DFT results

- trigonal RbK₃Na₂As₂ (space group P3m1, trigonal): r2SCAN+rVV10 mh (∥ ab) 2.4 m0, effective hole mass along the crystallographic c axis 4.3 m0
- monoclinic Na₂PuGeSe₄ (space group P2/m, monoclinic): HSE calculated bandgap energy 0.6 eV
- Sc2Rh3Al (space group Cmmm): r²SCAN elastic constant C11 256 GPa, elastic constant C12 133 GPa, elastic constant C13 114 GPa, elastic constant C22 259 GPa, elastic constant C23 116 GPa, elastic constant C33 263 GPa
- orthorhombic KMoO₂F₃ (space group Imma, orthorhombic): HSE calculated smallest direct band-gap energy Eg,dir 5.16 eV, calculated band gap in the presence of spin-orbit coupling 5.14 eV
- orthorhombic Ag₂MgF₄ (space group Cmmm, orthorhombic): r²SCAN mean Bader effective charge QB of Ag 0.77 e, mean Bader effective charge QB of Mg 1.79 e, mean Bader effective charge QB of F -0.83 e
- monoclinic PdVTe₄ (space group Cm, monoclinic): r2SCAN+rVV10 palladium 4d occupation number per atom 9.2, mean energy of the filled palladium 4d states measured from the Fermi level -3.98 eV, vanadium 3d occupation number per atom 3.9, mean energy of the filled vanadium 3d states measured from the Fermi level -1.80 eV, tellurium 5s occupation number per atom 1.9, mean energy of the filled tellurium 5s states measured from the Fermi level -11.52 eV
- tetragonal Ba₂SrSn₂O₇ (space group I4/mmm, tetragonal): r²SCAN shear elastic modulus 69.3 GPa, Young's modulus E 176 GPa, ν 0.27, calculated density 6.52 g/cm3, B 127 GPa, universal anisotropy index A^U 0.18
- rhombohedral CdMn₃Br₈ (space group R3̄m, rhombohedral): r2SCAN+U+rVV10 mh (∥ ab) 1.9 m0